r2SCAN meta-GGA gives Ni₄Cu₃ErO₁₂ [Im3̄] (remark: 4f moments left out) a net magnetic moment μ of 0.20 μ_B/atom. r2SCAN+rVV10 gives La<sub>3</sub>CuGeSe<sub>7</sub> [P6<sub>3</sub>] a net magnetic moment μ of 0.00 μ_B/atom. r2SCAN meta-GGA predicts that LaLu<sub>31</sub>O<sub>32</sub>(O<sub>2</sub>)<sub>16</sub> [Cm] has a net magnetic moment μ of 0.00 μ_B/atom. r2SCAN meta-GGA predicts that AgAsSe<sub>2</sub> [R-3m] has a net magnetic moment μ of 0.00 μ_B/atom. r2SCAN meta-GGA gives AgBi<sub>5</sub>Nb<sub>4</sub>O<sub>18</sub> [Cm] a net magnetic moment μ of 0.00 μ_B/atom. DFT (PBEsol) gives Mo24Si7P [Im-3] a net magnetic moment μ of 0.00 μ_B/atom. r2SCAN meta-GGA predicts that Gd<sub>2</sub>GaSn [Amm2] (remark: the magnetic order is undecided) has a net magnetic moment μ of 3.82 μ_B/atom. r2SCAN meta-GGA predicts that Zn<sub>3</sub>BeO<sub>4</sub> [I-42m] has a net magnetic moment μ of 0.00 μ_B/atom.